Relaxed structures from a DFT study of In on Si's site at the Si core of the basal 90° Shockley partial in SiC (P63mc)

They can include metastable forms and reference structures, such as a clean host or a free molecule. Learned potentials proposed many of the starting structures, and made any amorphous part.

The defect in the dipole's cell (C448InSi447, charge -1), relaxed in r2SCAN:
896
Lattice="19.5527 -20.1928 -1.5565 17.7566 20.1928 1.5522 0 0 12.3107" pbc="T T T"
Si 8.974 -2.384 -0.184
C 8.889 -5.5 -0.063
C 17.58 -17.966 -0.012
Si 19.368 -17.344 -0.008
C 19.455 -15.451 -0.01
Si 15.938 -14.796 -0.013
Si 21.242 -14.827 -0.011
C 15.971 -12.904 -0.012
C 21.283 -12.925 -0.013
Si 14.208 -12.269 -0.013
Si 19.511 -12.292 -0.011
Si 24.852 -12.313 -0.019
C 14.206 -10.395 -0.013
C 19.519 -10.4 -0.011
C 24.865 -10.404 -0.014
Si 12.43 -9.784 -0.015
Si 17.741 -9.767 -0.011
Si 23.082 -9.761 -0.011
Si 28.432 -9.761 -0.016
C 12.412 -7.91 -0.019
C 17.719 -7.874 -0.009
C 23.074 -7.853 -0.008
C 28.44 -7.833 -0.009
Si 8.883 -7.349 -0.036
Si 14.171 -7.28 -0.012
Si 19.489 -7.244 -0.008
Si 24.856 -7.205 -0.008
Si 30.231 -7.201 -0.015
C 14.13 -5.403 -0.008
C 19.435 -5.355 -0.005
C 24.825 -5.299 -0.005
C 30.256 -5.283 -0.017
Si 10.644 -4.884 -0.019
Si 5.407 -4.811 -0.021
Si 15.875 -4.748 -0.004
Si 21.202 -4.712 -0.006
Si 32.083 -4.695 -0.011
Si 26.614 -4.623 0.016
C 10.653 -3.053 -0.008
C 5.49 -2.924 -0.018
C 15.774 -2.857 0.004
C 21.088 -2.818 -0.006
C 32.172 -2.801 -0.013
Si 13.991 -2.253 0.005
Si 3.789 -2.238 0.011
Si 19.272 -2.201 -0.001
Si 24.642 -2.145 -0.014
Si 30.393 -2.104 -0.021
C 13.787 -0.365 0.03
C 19.065 -0.316 0.004
C 36.012 -0.305 -0.003
C 26.556 -2.698 0.054
C 4.054 -0.346 0.072
Si 5.931 0.243 0.123
Si 11.994 0.23 0.073
Si 9.407 0.205 1.203
C 8.072 -3.025 1.363
C 8.97 2.096 1.414
C 20.232 -17.982 1.534
C 22.12 -15.469 1.53
C 16.804 -15.434 1.526
Si 23.919 -14.854 1.522
Si 18.582 -14.812 1.527
C 13.329 -12.875 1.526
C 18.622 -12.915 1.527
C 23.953 -12.943 1.522
Si 16.856 -12.283 1.526
Si 22.177 -12.3 1.526
C 11.552 -10.399 1.527
C 16.859 -10.398 1.527
C 22.189 -10.401 1.528
C 27.54 -10.412 1.522
Si 9.774 -9.8 1.521
Si 15.084 -9.774 1.527
Si 20.407 -9.766 1.529
Si 25.759 -9.758 1.525
C 9.765 -7.936 1.51
C 15.063 -7.89 1.526
C 20.389 -7.868 1.531
C 25.76 -7.839 1.53
Si 11.53 -7.321 1.526
Si 16.824 -7.256 1.53
Si 22.165 -7.232 1.531
Si 27.545 -7.187 1.533
C 6.256 -5.453 1.515
C 11.509 -5.459 1.53
C 16.772 -5.371 1.533
C 22.116 -5.34 1.534
C 27.547 -5.268 1.542
Si 8.029 -4.874 1.457
Si 13.242 -4.785 1.531
Si 18.528 -4.728 1.534
Si 23.89 -4.683 1.534
Si 29.369 -4.64 1.531
C 2.888 -2.871 1.542
C 13.168 -2.894 1.543
C 18.414 -2.835 1.538
C 23.778 -2.794 1.537
C 29.422 -2.731 1.53
Si 6.372 -2.357 1.527
Si 11.397 -2.309 1.527
Si 16.614 -2.217 1.544
Si 21.949 -2.18 1.536
Si 33.117 -2.172 1.529
C 21.72 -0.299 1.534
C 33.384 -0.284 1.521
Si 19.918 0.324 1.541
Si 35.169 0.334 1.535
In 25.432 0.401 1.526
Si 29.888 0.431 1.463
C 19.74 2.217 1.544
C 30.064 2.313 1.537
Si 5.182 2.795 1.545
Si 10.755 2.757 1.516
Si 16.161 2.82 1.547
Si 21.493 2.854 1.544
Si 31.851 2.896 1.532
C 5.249 4.695 1.536
C 10.69 4.66 1.531
C 16.072 4.711 1.543
C 21.405 4.745 1.545
C 31.921 4.785 1.538
Si 7.057 5.306 1.509
Si 12.472 5.316 1.54
Si 17.844 5.352 1.543
Si 23.158 5.402 1.547
Si 28.44 5.491 1.542
C 7.078 7.227 1.527
C 12.445 7.226 1.541
C 17.8 7.249 1.543
C 23.121 7.286 1.544
C 28.435 7.351 1.541
Si 10.656 7.854 1.538
Si 16.016 7.869 1.543
Si 21.346 7.886 1.543
Si 26.654 7.926 1.544
C 10.658 9.771 1.542
C 16.007 9.764 1.544
C 21.329 9.766 1.542
C 26.645 9.788 1.536
Si 14.23 10.402 1.544
Si 19.559 10.395 1.543
Si 24.867 10.388 1.538
C 14.251 12.307 1.547
C 19.571 12.287 1.544
C 24.865 12.256 1.534
Si 16.039 12.929 1.547
Si 21.346 12.9 1.542
C 16.095 14.822 1.55
C 21.388 14.782 1.543
Si 17.89 15.449 1.55
Si 27.599 -2.096 1.578
C 11.157 -0.419 1.593
C 1.345 -0.318 1.553
C 16.396 -0.332 1.561
Si 3.151 0.301 1.569
Si 14.576 0.285 1.585
C 3.353 2.193 1.552
C 14.387 2.178 1.551
C 24.976 2.491 1.558
Si 26.689 3.042 1.573
C 26.692 4.894 1.562
C 18.005 17.345 1.556
Si 16.254 17.993 1.554
C 27.889 -0.201 1.689
C 6.745 -0.522 1.759
C 8.278 -0.525 2.472
Si 8.808 -2.356 2.906
Si 8.883 -7.336 3.044
C 8.878 -5.475 3.02
Si 10.618 -4.828 3.05
C 30.761 -0.234 2.987
Si 32.536 0.363 3.04
Si 7.943 2.719 2.972
C 7.955 4.641 3.026
C 17.569 -17.966 3.064
Si 19.361 -17.344 3.069
C 19.451 -15.451 3.067
Si 15.948 -14.784 3.067
Si 21.239 -14.826 3.066
C 15.977 -12.897 3.067
C 21.281 -12.925 3.065
Si 14.209 -12.275 3.067
Si 19.509 -12.292 3.066
Si 24.854 -12.315 3.058
C 14.207 -10.401 3.066
C 19.518 -10.401 3.067
C 24.866 -10.405 3.064
Si 12.433 -9.789 3.064
Si 17.741 -9.769 3.067
Si 23.083 -9.762 3.066
Si 28.432 -9.76 3.064
C 12.419 -7.92 3.059
C 17.718 -7.876 3.068
C 23.073 -7.855 3.07
C 28.44 -7.832 3.072
Si 14.174 -7.281 3.064
Si 19.487 -7.245 3.07
Si 24.855 -7.207 3.07
Si 30.23 -7.201 3.073
C 14.133 -5.404 3.065
C 19.433 -5.356 3.073
C 24.823 -5.302 3.074
C 30.254 -5.282 3.08
Si 5.408 -4.817 3.065
Si 15.875 -4.745 3.072
Si 21.199 -4.714 3.073
Si 32.079 -4.691 3.073
Si 26.611 -4.626 3.076
C 5.496 -2.939 3.073
C 10.575 -2.933 3.057
C 15.771 -2.853 3.08
C 21.082 -2.822 3.076
C 32.167 -2.794 3.075
C 26.548 -2.7 3.078
Si 3.784 -2.248 3.081
Si 13.982 -2.246 3.087
Si 19.269 -2.201 3.077
Si 24.64 -2.154 3.09
Si 30.388 -2.1 3.063
C 13.702 -0.365 3.141
C 3.973 -0.35 3.111
C 19.054 -0.317 3.074
C 36.009 -0.304 3.083
Si 5.766 0.24 3.147
Si 0.505 0.319 3.098
Si 17.256 0.31 3.087
Si 22.56 0.338 3.077
C 6.069 2.13 3.068
C 11.665 2.121 3.087
C 17.077 2.203 3.083
C 22.375 2.238 3.084
C 32.699 2.256 3.07
C 27.535 2.406 3.136
Si 2.486 2.828 3.094
Si 13.458 2.782 3.091
Si 18.836 2.839 3.08
Si 24.1 2.928 3.096
Si 34.477 2.868 3.074
Si 29.277 3.013 3.087
C 13.38 4.681 3.081
C 18.746 4.728 3.081
C 24.034 4.81 3.103
C 29.305 4.866 3.078
Si 9.76 5.279 3.066
Si 15.161 5.334 3.083
Si 20.509 5.369 3.081
Si 31.073 5.442 3.079
Si 25.788 5.456 3.095
C 9.759 7.207 3.075
C 15.124 7.238 3.082
C 20.465 7.261 3.081
C 25.771 7.324 3.086
Si 7.978 7.862 3.07
Si 13.335 7.86 3.082
Si 18.687 7.876 3.081
Si 23.995 7.907 3.083
Si 29.314 7.93 3.081
C 13.332 9.767 3.083
C 18.673 9.764 3.082
C 23.983 9.776 3.078
Si 11.553 10.42 3.081
Si 16.899 10.398 3.083
Si 22.211 10.392 3.08
C 11.567 12.344 3.085
C 16.918 12.296 3.085
C 22.216 12.273 3.08
Si 18.699 12.918 3.084
Si 23.989 12.871 3.073
Si 13.365 12.951 3.086
C 13.41 14.849 3.089
C 18.752 14.807 3.087
Si 20.537 15.428 3.085
Si 15.22 15.466 3.088
C 15.33 17.363 3.092
Si 18.91 17.979 3.096
C 24.308 -0.339 3.186
Si 11.824 0.221 3.188
Si 27.84 0.588 3.445
Si 8.34 0.214 4.294
C 8.057 -3.004 4.496
Si 29.948 0.541 4.472
C 8.797 2.082 4.503
C 20.227 -17.98 4.607
Si 22.034 -17.362 4.611
C 22.118 -15.467 4.604
C 16.803 -15.436 4.606
Si 23.918 -14.852 4.597
Si 18.581 -14.813 4.607
C 13.323 -12.886 4.605
C 18.622 -12.916 4.606
C 23.953 -12.943 4.597
Si 16.856 -12.283 4.607
Si 22.177 -12.3 4.603
C 11.551 -10.404 4.601
C 16.859 -10.399 4.607
C 22.189 -10.401 4.605
C 27.539 -10.413 4.599
Si 9.774 -9.802 4.596
Si 15.084 -9.773 4.605
Si 20.406 -9.767 4.606
Si 25.76 -9.759 4.603
C 9.766 -7.939 4.582
C 15.062 -7.889 4.604
C 20.388 -7.869 4.609
C 25.759 -7.838 4.609
Si 11.529 -7.318 4.589
Si 16.823 -7.256 4.607
Si 22.164 -7.234 4.609
Si 27.542 -7.181 4.612
C 6.256 -5.459 4.597
C 11.507 -5.454 4.582
C 16.771 -5.371 4.611
C 22.115 -5.344 4.613
C 27.53 -5.251 4.623
Si 8.02 -4.865 4.556
Si 13.249 -4.795 4.604
Si 18.526 -4.728 4.612
Si 23.892 -4.696 4.623
Si 29.332 -4.6 4.609
C 2.89 -2.865 4.622
C 13.183 -2.915 4.615
C 18.411 -2.835 4.616
C 23.786 -2.817 4.634
C 29.327 -2.627 4.605
Si 11.416 -2.362 4.627
Si 6.376 -2.298 4.609
Si 16.614 -2.217 4.619
Si 21.943 -2.181 4.617
Si 33.116 -2.171 4.607
C 1.361 -0.318 4.645
C 16.409 -0.331 4.625
C 21.672 -0.3 4.602
C 33.342 -0.279 4.599
Si 14.6 0.287 4.642
Si 19.889 0.323 4.613
Si 35.148 0.336 4.614
C 3.368 2.187 4.636
C 14.402 2.18 4.624
C 19.726 2.218 4.619
C 24.96 2.275 4.639
C 30.135 2.392 4.615
Si 10.686 2.684 4.6
Si 5.202 2.781 4.629
Si 16.168 2.823 4.622
Si 21.475 2.858 4.615
Si 31.886 2.935 4.616
C 10.657 4.619 4.611
C 5.256 4.685 4.616
C 16.076 4.713 4.62
C 21.397 4.749 4.62
C 26.661 4.844 4.639
C 31.94 4.81 4.617
Si 7.064 5.293 4.588
Si 12.455 5.295 4.617
Si 17.846 5.354 4.62
Si 23.144 5.42 4.623
Si 28.426 5.454 4.626
C 7.08 7.219 4.604
C 12.437 7.215 4.618
C 17.801 7.25 4.62
C 23.114 7.297 4.622
C 28.427 7.324 4.62
Si 10.654 7.854 4.615
Si 16.017 7.869 4.62
Si 21.341 7.89 4.62
Si 26.652 7.922 4.621
C 10.657 9.772 4.619
C 16.007 9.764 4.621
C 21.327 9.769 4.619
C 26.645 9.783 4.613
Si 14.23 10.404 4.621
Si 19.557 10.396 4.621
Si 24.869 10.389 4.615
C 14.251 12.31 4.624
C 19.57 12.287 4.622
C 24.867 12.26 4.611
Si 16.039 12.93 4.624
Si 21.345 12.899 4.62
C 16.094 14.824 4.627
C 21.387 14.78 4.622
Si 17.89 15.451 4.627
C 18.004 17.348 4.634
Si 16.252 17.995 4.632
Si 27.364 -2.06 4.664
C 6.594 -0.402 4.689
Si 3.179 0.297 4.669
Si 25.081 0.363 4.658
Si 26.665 2.981 4.663
C 11.027 -0.532 4.838
C 26.87 -0.228 4.791
C 9.484 -0.553 5.514
Si 8.975 -2.384 5.971
C 17.575 -17.967 6.142
Si 19.365 -17.345 6.147
C 19.454 -15.452 6.145
Si 15.936 -14.797 6.144
Si 21.241 -14.828 6.144
C 15.97 -12.905 6.144
C 21.283 -12.926 6.143
Si 14.205 -12.274 6.143
Si 19.511 -12.292 6.144
Si 24.852 -12.314 6.136
C 14.205 -10.399 6.142
C 19.519 -10.401 6.145
C 24.865 -10.405 6.142
Si 12.43 -9.786 6.139
Si 17.741 -9.768 6.145
Si 23.082 -9.762 6.144
Si 28.433 -9.763 6.139
C 12.412 -7.911 6.135
C 17.718 -7.875 6.146
C 23.073 -7.855 6.148
C 28.441 -7.836 6.145
Si 8.883 -7.349 6.119
Si 14.171 -7.28 6.143
Si 19.487 -7.245 6.148
Si 30.232 -7.204 6.138
C 8.889 -5.5 6.092
C 14.13 -5.403 6.147
C 30.257 -5.288 6.134
Si 10.644 -4.884 6.136
Si 5.407 -4.811 6.134
Si 32.077 -4.687 6.144
C 10.653 -3.053 6.147
C 5.49 -2.925 6.137
C 32.158 -2.784 6.139
Si 30.369 -2.103 6.128
C 30.643 -0.213 6.08
Si 22.481 0.342 6.147
Si 32.486 0.371 6.126
C 11.692 2.122 6.143
Si 7.954 2.722 6.091
C 7.959 4.644 6.126
Si 9.761 5.282 6.145
Si 7.978 7.861 6.147
Si 24.857 -7.21 6.151
C 19.432 -5.356 6.151
C 24.827 -5.306 6.159
Si 15.875 -4.747 6.151
Si 21.197 -4.714 6.152
Si 26.613 -4.625 6.182
C 15.775 -2.856 6.159
C 21.076 -2.82 6.155
C 26.553 -2.694 6.236
Si 13.991 -2.252 6.16
Si 3.789 -2.238 6.167
Si 19.263 -2.2 6.157
Si 24.628 -2.13 6.18
C 13.788 -0.365 6.185
C 4.056 -0.346 6.228
C 19.047 -0.315 6.163
C 24.219 -0.276 6.156
C 36 -0.303 6.151
Si 11.994 0.23 6.228
Si 0.491 0.321 6.168
Si 17.242 0.309 6.171
C 6.1 2.139 6.184
C 17.071 2.203 6.165
C 22.345 2.242 6.156
C 32.695 2.257 6.154
C 27.51 2.366 6.211
Si 13.47 2.794 6.155
Si 18.832 2.838 6.161
Si 24.065 2.933 6.152
Si 29.265 2.948 6.173
Si 34.475 2.865 6.158
C 13.385 4.688 6.157
C 18.744 4.727 6.16
C 24.027 4.807 6.155
C 29.293 4.824 6.164
Si 15.165 5.337 6.158
Si 20.506 5.369 6.16
Si 31.062 5.425 6.158
Si 25.78 5.453 6.169
C 9.76 7.209 6.152
C 15.125 7.239 6.159
C 20.464 7.261 6.16
C 25.768 7.321 6.159
Si 13.336 7.859 6.156
Si 18.685 7.876 6.16
Si 23.993 7.908 6.159
Si 29.31 7.924 6.157
C 13.333 9.764 6.158
C 18.672 9.764 6.16
C 23.983 9.776 6.155
Si 11.555 10.416 6.158
Si 16.899 10.398 6.161
Si 22.211 10.392 6.158
C 11.572 12.334 6.161
C 16.918 12.297 6.162
C 22.216 12.272 6.157
Si 18.698 12.919 6.162
Si 23.99 12.868 6.152
Si 13.366 12.951 6.163
C 18.752 14.809 6.165
C 13.413 14.85 6.166
Si 20.538 15.43 6.163
Si 15.22 15.468 6.165
C 15.328 17.366 6.168
Si 18.911 17.98 6.176
Si 5.932 0.243 6.279
Si 27.158 0.548 6.495
Si 9.408 0.205 7.358
C 8.072 -3.025 7.518
Si 8.029 -4.874 7.612
Si 25.079 0.534 7.575
C 8.97 2.096 7.569
C 20.231 -17.982 7.688
C 22.119 -15.469 7.685
C 16.806 -15.435 7.682
Si 23.919 -14.854 7.677
Si 18.582 -14.812 7.682
C 13.327 -12.879 7.682
C 18.623 -12.916 7.682
C 23.953 -12.943 7.677
Si 16.856 -12.283 7.681
Si 22.177 -12.3 7.681
C 11.551 -10.402 7.678
C 16.859 -10.399 7.682
C 22.189 -10.401 7.683
C 27.541 -10.414 7.678
Si 9.773 -9.801 7.675
Si 15.084 -9.774 7.681
Si 20.407 -9.767 7.684
Si 25.761 -9.761 7.681
C 9.765 -7.936 7.665
C 15.062 -7.891 7.68
C 20.388 -7.868 7.686
C 25.763 -7.845 7.686
Si 11.53 -7.321 7.68
Si 16.823 -7.257 7.685
Si 22.165 -7.233 7.687
Si 27.548 -7.192 7.688
C 6.256 -5.453 7.671
C 11.509 -5.459 7.684
C 16.771 -5.371 7.689
C 22.114 -5.341 7.69
C 27.555 -5.275 7.697
Si 13.242 -4.784 7.686
Si 18.525 -4.728 7.691
Si 23.889 -4.688 7.693
Si 29.382 -4.653 7.688
C 2.887 -2.87 7.697
C 13.168 -2.894 7.699
C 18.41 -2.835 7.697
C 23.767 -2.798 7.699
C 29.451 -2.759 7.69
Si 6.372 -2.357 7.682
Si 11.397 -2.309 7.682
Si 16.611 -2.216 7.701
Si 21.934 -2.181 7.696
Si 33.108 -2.17 7.686
Si 27.653 -2.095 7.739
C 11.157 -0.419 7.749
C 1.343 -0.318 7.705
C 16.393 -0.331 7.721
C 21.681 -0.299 7.7
C 33.343 -0.278 7.666
Si 3.15 0.301 7.723
Si 14.574 0.285 7.742
Si 19.892 0.324 7.704
Si 35.147 0.335 7.684
Si 29.928 0.391 7.697
C 3.352 2.192 7.706
C 14.386 2.178 7.708
C 19.727 2.218 7.701
C 30.081 2.287 7.709
C 24.906 2.39 7.702
Si 5.181 2.795 7.7
Si 10.756 2.757 7.672
Si 16.161 2.82 7.704
Si 21.473 2.861 7.699
Si 31.853 2.891 7.701
Si 26.65 3.013 7.735
C 5.249 4.695 7.691
C 10.69 4.659 7.687
C 16.072 4.711 7.7
C 21.398 4.749 7.7
C 31.921 4.78 7.697
C 26.66 4.867 7.711
Si 7.057 5.306 7.664
Si 12.473 5.315 7.696
Si 17.844 5.353 7.7
Si 23.149 5.405 7.703
Si 28.426 5.463 7.699
C 7.078 7.227 7.682
C 12.445 7.226 7.696
C 17.8 7.249 7.699
C 23.118 7.287 7.699
C 28.426 7.33 7.694
Si 10.656 7.854 7.693
Si 16.015 7.869 7.699
Si 21.343 7.887 7.698
Si 26.651 7.923 7.696
C 10.659 9.771 7.697
C 16.007 9.764 7.699
C 21.328 9.767 7.697
C 26.645 9.785 7.69
Si 14.229 10.402 7.699
Si 19.558 10.396 7.698
Si 24.867 10.388 7.693
C 14.25 12.309 7.701
C 19.571 12.287 7.7
C 24.866 12.256 7.689
Si 16.038 12.93 7.701
Si 21.346 12.9 7.697
C 16.093 14.825 7.704
C 21.388 14.782 7.698
Si 17.888 15.45 7.705
C 18.001 17.347 7.711
Si 16.249 17.995 7.708
C 28.156 -0.248 7.811
C 6.746 -0.522 7.914
C 8.278 -0.525 8.627
Si 8.808 -2.356 9.061
C 24.4 -0.243 9.148
Si 7.943 2.719 9.127
C 17.575 -17.966 9.221
Si 19.364 -17.344 9.225
C 19.452 -15.451 9.222
Si 15.948 -14.784 9.221
Si 21.24 -14.826 9.222
C 15.978 -12.897 9.221
C 21.281 -12.925 9.22
Si 14.211 -12.272 9.22
Si 19.509 -12.292 9.221
Si 24.854 -12.316 9.214
C 14.208 -10.398 9.219
C 19.518 -10.4 9.223
C 24.866 -10.406 9.22
Si 12.433 -9.788 9.216
Si 17.74 -9.769 9.222
Si 23.083 -9.763 9.222
Si 28.433 -9.762 9.219
C 12.418 -7.92 9.213
C 17.718 -7.876 9.224
C 23.075 -7.855 9.224
C 28.442 -7.836 9.228
Si 8.882 -7.336 9.199
Si 14.173 -7.281 9.218
Si 19.487 -7.245 9.225
Si 24.859 -7.21 9.223
Si 30.233 -7.204 9.231
C 8.878 -5.475 9.175
C 14.133 -5.404 9.221
C 19.432 -5.357 9.229
C 24.832 -5.307 9.222
C 30.26 -5.29 9.24
Si 5.408 -4.816 9.22
Si 10.618 -4.828 9.205
Si 15.874 -4.746 9.228
Si 21.197 -4.714 9.23
Si 32.084 -4.696 9.23
Si 26.619 -4.626 9.223
C 5.495 -2.939 9.228
C 10.575 -2.933 9.212
C 15.77 -2.853 9.237
C 21.076 -2.822 9.234
C 32.18 -2.804 9.236
C 26.568 -2.698 9.214
Si 3.783 -2.248 9.236
Si 13.981 -2.246 9.243
Si 19.265 -2.201 9.236
Si 24.675 -2.124 9.199
Si 30.409 -2.097 9.234
C 19.053 -0.317 9.242
C 36.002 -0.303 9.23
C 30.782 -0.245 9.221
Si 0.501 0.319 9.248
Si 17.255 0.31 9.249
Si 22.562 0.352 9.211
Si 32.529 0.356 9.229
C 6.069 2.13 9.223
C 11.665 2.121 9.243
C 17.077 2.203 9.242
C 22.358 2.243 9.237
C 32.706 2.252 9.234
Si 2.485 2.828 9.248
Si 13.458 2.782 9.247
Si 18.836 2.84 9.241
Si 34.478 2.866 9.233
Si 29.271 2.987 9.246
C 7.955 4.641 9.182
C 13.38 4.681 9.237
C 18.746 4.728 9.239
C 29.3 4.854 9.232
Si 9.761 5.278 9.221
Si 15.162 5.334 9.239
Si 20.508 5.37 9.24
Si 31.068 5.436 9.236
Si 25.781 5.462 9.247
C 9.759 7.206 9.231
C 15.124 7.238 9.238
C 20.465 7.261 9.238
C 25.767 7.328 9.237
Si 7.979 7.86 9.225
Si 13.335 7.86 9.237
Si 18.686 7.876 9.237
Si 23.993 7.91 9.237
Si 29.311 7.926 9.233
C 13.332 9.766 9.238
C 18.672 9.764 9.237
C 23.982 9.777 9.233
Si 11.553 10.419 9.237
Si 16.899 10.398 9.238
Si 22.21 10.393 9.235
C 11.567 12.343 9.24
C 16.918 12.297 9.239
C 22.216 12.273 9.235
Si 18.698 12.918 9.239
Si 23.989 12.871 9.228
Si 13.365 12.952 9.239
C 18.752 14.808 9.242
C 13.409 14.851 9.24
Si 20.537 15.428 9.24
Si 15.218 15.469 9.243
C 15.323 17.367 9.245
Si 18.908 17.979 9.25
C 13.701 -0.364 9.299
C 3.972 -0.35 9.265
Si 5.765 0.24 9.302
Si 11.824 0.221 9.344
C 27.51 2.411 9.264
Si 24.074 2.931 9.255
C 24.032 4.808 9.25
Si 27.858 0.583 9.464
Si 8.34 0.214 10.449
C 9.766 -7.938 10.738
Si 11.529 -7.318 10.744
C 11.507 -5.454 10.738
Si 8.02 -4.865 10.711
C 8.057 -3.004 10.652
C 23.802 -2.806 10.741
Si 25.141 0.384 10.728
C 8.797 2.082 10.659
Si 7.064 5.293 10.744
C 20.23 -17.98 10.763
Si 22.036 -17.362 10.767
C 22.119 -15.467 10.759
C 16.805 -15.435 10.761
Si 23.918 -14.852 10.753
Si 18.582 -14.812 10.762
C 13.33 -12.874 10.759
C 18.623 -12.916 10.761
C 23.953 -12.942 10.753
Si 16.856 -12.282 10.761
Si 22.177 -12.299 10.758
C 11.552 -10.398 10.755
C 16.859 -10.398 10.762
C 22.189 -10.4 10.76
C 27.539 -10.413 10.755
Si 9.774 -9.801 10.751
Si 15.084 -9.772 10.759
Si 20.407 -9.766 10.761
Si 25.76 -9.758 10.759
C 15.061 -7.888 10.759
C 20.389 -7.867 10.763
C 25.76 -7.838 10.764
Si 16.823 -7.256 10.763
Si 22.166 -7.232 10.764
Si 27.543 -7.181 10.765
C 6.256 -5.459 10.752
C 16.771 -5.371 10.766
C 22.119 -5.341 10.766
C 27.534 -5.252 10.773
Si 13.248 -4.796 10.76
Si 18.526 -4.728 10.769
Si 23.898 -4.689 10.755
Si 29.337 -4.6 10.765
C 2.89 -2.865 10.777
C 13.182 -2.916 10.771
C 18.411 -2.836 10.774
C 29.341 -2.628 10.764
Si 11.416 -2.362 10.783
Si 6.376 -2.298 10.764
Si 16.614 -2.218 10.777
Si 21.959 -2.181 10.763
Si 33.127 -2.176 10.766
Si 27.384 -2.06 10.795
C 6.594 -0.402 10.844
C 1.359 -0.318 10.797
C 16.409 -0.332 10.785
C 21.721 -0.297 10.756
C 33.371 -0.287 10.764
C 26.888 -0.228 10.818
Si 3.178 0.297 10.823
Si 14.6 0.287 10.799
Si 19.915 0.323 10.771
Si 35.158 0.334 10.772
Si 29.866 0.55 10.756
C 3.367 2.187 10.79
C 14.403 2.18 10.781
C 19.735 2.217 10.779
C 24.963 2.287 10.775
C 30.135 2.408 10.779
Si 10.686 2.685 10.755
Si 5.201 2.781 10.784
Si 16.169 2.823 10.78
Si 21.484 2.856 10.783
Si 31.883 2.931 10.772
Si 26.655 3.01 10.791
C 10.657 4.619 10.766
C 5.256 4.685 10.771
C 16.076 4.713 10.777
C 21.401 4.747 10.779
C 31.943 4.81 10.773
C 26.66 4.867 10.782
Si 12.455 5.295 10.773
Si 17.847 5.354 10.777
Si 23.148 5.419 10.781
Si 28.428 5.465 10.775
C 7.081 7.219 10.76
C 12.437 7.215 10.774
C 17.802 7.25 10.777
C 23.116 7.297 10.776
C 28.427 7.334 10.773
Si 10.654 7.854 10.77
Si 16.017 7.869 10.776
Si 21.342 7.89 10.776
Si 26.652 7.925 10.775
C 10.658 9.771 10.774
C 16.008 9.764 10.776
C 21.327 9.769 10.775
C 26.644 9.785 10.767
Si 14.23 10.404 10.776
Si 19.557 10.396 10.776
Si 24.868 10.39 10.77
C 14.25 12.31 10.777
C 19.57 12.287 10.777
C 24.866 12.261 10.766
Si 16.039 12.93 10.778
Si 21.345 12.899 10.775
C 16.094 14.824 10.78
C 21.387 14.78 10.777
Si 17.889 15.451 10.782
C 18.002 17.348 10.788
Si 16.25 17.994 10.785
C 11.026 -0.532 10.993
C 9.483 -0.553 11.669
C 24.299 -0.334 12.171
Si 27.842 0.625 12.194
Si 7.954 2.722 12.247
C 30.749 -0.249 12.274
Si 0.498 0.321 12.324
Si 17.252 0.309 12.326
Si 22.569 0.339 12.304
Si 32.528 0.354 12.298
C 6.099 2.139 12.34
C 11.692 2.122 12.298
C 17.077 2.202 12.321
C 22.38 2.239 12.317
C 32.702 2.251 12.311
C 27.507 2.454 12.33
Si 13.47 2.794 12.31
Si 18.839 2.837 12.319
Si 24.106 2.93 12.32
Si 34.479 2.865 12.314
Si 29.268 3.001 12.304
C 7.959 4.644 12.281
C 13.385 4.688 12.312
C 18.747 4.727 12.317
C 24.037 4.812 12.307
C 29.304 4.867 12.317
Si 9.761 5.282 12.3
Si 15.164 5.337 12.313
Si 20.51 5.368 12.317
Si 31.07 5.441 12.309
Si 25.791 5.459 12.326
C 9.76 7.209 12.308
C 15.125 7.239 12.314
C 20.466 7.26 12.315
C 25.772 7.327 12.316
Si 7.978 7.861 12.302
Si 13.336 7.859 12.312
Si 18.687 7.876 12.316
Si 23.996 7.908 12.315
Si 29.315 7.933 12.31
C 13.334 9.764 12.314
C 18.672 9.764 12.315
C 23.983 9.776 12.31
Si 11.555 10.415 12.315
Si 16.899 10.398 12.316
Si 22.211 10.392 12.313
C 11.572 12.332 12.319
C 16.917 12.297 12.317
C 22.216 12.272 12.313
Si 13.368 12.947 12.319
Si 18.698 12.918 12.317
Si 23.99 12.868 12.307
C 13.417 14.842 12.322
C 18.752 14.809 12.319
Si 20.537 15.43 12.318
Si 15.223 15.465 12.322
C 15.336 17.361 12.325
Si 18.911 17.979 12.33
